Simulation summary

We ran a mean-field microkinetic model on r2SCAN+rVV10//rev-vdW-DF2 (worse than guessing on published processes) on thermal ALD of ZrSi2 on Si-terminated ZrSi2(021) (axes c < a < b) from ZrCpCl3, then SiHCl3, then H2 (doses: 10 Pa for 2 s then 100 Pa for 10 s then 100 Pa for 10 s, with 5 s purges) (remark: this model missed its lab check; the model has no sink for the precursor's carbon, so any that stays limits growth; some by-products' volatility is assumed; saturation is unsure, as dense layers rebuild the surface; etching, with solid ZrC favoured; that may be false, as this functional puts deposition too far uphill) and found that its net Si GPC at 400 °C is -1.4 atoms/nm² and its net Zr GPC at 400 °C is -0.73 atoms/nm².

We ran a mean-field microkinetic model on rev-vdW-DF2 (worse than guessing on published processes) on thermal ALD of TiSi2 on Si/Ti-terminated C54-TiSi2(131) (axes a < b < c) from Ti(C6H6)2, then SiH3N(CH3)2 (doses: 10 Pa for 2 s then 100 Pa for 10 s, with 5 s purges) (remark: this model missed its lab check; the model has no sink for the precursor's carbon, so any that stays limits growth; saturation is unsure, as dense layers rebuild the surface; no growth of TiSi2, with solid SiC favoured; that may be false, as this functional puts deposition too far uphill) and found that its net Si GPC at 100 °C is 0.00 atoms/nm², its net Ti GPC at 100 °C is 0.00 atoms/nm², its net Si GPC at 200 °C is 0.00 atoms/nm², its net Ti GPC at 200 °C is 0.00 atoms/nm², its net Si GPC at 300 °C is 0.00 atoms/nm² and its net Ti GPC at 300 °C is 0.00 atoms/nm².